First-principles data

With PBEsol on r2SCAN+rVV10 geometries, we obtain for an orthorhombic (Pca2_1) Hf₀.₅Zr₀.₅O₂(001) ferroelectric capacitor with Ti-terminated TiN(111) electrodes at zero bias (8 cation planes thick, ordered alloy, rock-salt TiN strained to fit the film, abrupt single-domain model, polarization counted from cubic fluorite, with 1/2 F added for each outermost cation at its top interface, at the top electrode) (remark: the same calculation in r2SCAN+rVV10 missed its lab check; sensitive to spin; includes any change in the interface's bonding) a change in the electron barrier on polarization switching (pointing away from the electrode minus toward it) of -0.12 eV.